DFT results

Crystal  Space group  System  Method  Specific surface energy [J m-2]
GdRh3  R-3m  (11-26) surface  DFT-r2SCAN  1.9
BaLa2NiS2  P-3m1  (01-12) surface, no spin  DFT-r2SCAN  0.5